First-principles data

formula  space group  case  method  result
As16Sb3Si4Te12Y  P1, #1  -  r²SCAN  net magnetization 0.00 μB/atom
InGa4Sb5  Imm2  -  the study of doping limits (r2SCAN, against HSE06's band edges)  n-type doping limit (E_CBM − EF) -0.45 eV; p-type dopability limit above the valence band edge -0.84 eV
In32S32Sn7Te  R3, #146  -  HSEsol  calculated band-gap energy 0.69 eV
Li2Cu2Al  R-3m  (0001) surface  r²SCAN  work function φ 2.61 eV